{"compound": "O vacancy near the interface of SiO2 on 4H-SiC, polar (0001)/(000-1) faces", "system": "3.1 Å into the amorphous SiO2 from interface 1, the Si face, (0001), of 4H-SiC against SiO2, total charge 0, reaction: Si-Si + NH3 → Si-NH2 + H-Si", "method": "r²SCAN + transition-state theory with a kT/h prefactor", "remark": "one path at one site in one model; the bonds that change differ from those named; an end point may not be fully relaxed; the products have a lower arrangement; not checked against measurements", "log10 of the zero-point-corrected reverse rate per second (at 125 °C)": -13.0, "log10 of the zero-point-corrected reverse rate per second (at 400 °C)": -2.2}